DFT results

SrGe2Te3 (space group P-3m1) / DFT-HSE06 / B0 45 GPa
Ga6PAs2Sb3 (space group P3m1) / PET-MAD-S 1.6 (machine-learned potential) / B0 57 GPa
SrCaAuSb (space group F-43m) / DFT-PBEsol / B0 47 GPa
TiN / PET-OMAD-S (machine-learned potential) / B0 283 GPa; vs experiment: bulk modulus = 277 GPa
HfZrSi2 (space group Amm2) / PET-OMAD-S (machine-learned potential) / B0 139 GPa
SrIn2H2 (space group P-3m1) / PET-OMAD-S (machine-learned potential) / B0 39 GPa
Ti3Fe6In2Ga (space group Immm) / PET-OMat-S (machine-learned potential) / B0 131 GPa
Ti2N (space group P-3m1) / HSE12s (remark: doubtful: the cell is unstable against strain in DFT) / B0 210 GPa
RbSnInF6 (space group P1) / DFT-r2SCAN (remark: doubtful) / B0 19 GPa
TiNb5N6 (space group P-62m) / PET-OMat-S (machine-learned potential) / B0 309 GPa
ScHf2NbO8 (space group I-4) / DFT-PBEsol / B0 188 GPa
MgHgZn2Te4 (space group P3m1) / PBE0 / B0 43 GPa
Ba2LiAgP2 (space group C2/m) / MACE-MPA-0 (machine-learned potential) / B0 47 GPa
BeCd2Zn2Te5 (space group Imm2) / DFT-PBEsol / B0 48 GPa
ZrNiCuAl (space group P-3m1) / EAM (force field) / B0 106 GPa
W3Ga (space group Pm-3n) / PET-OMAD-S (machine-learned potential) / B0 252 GPa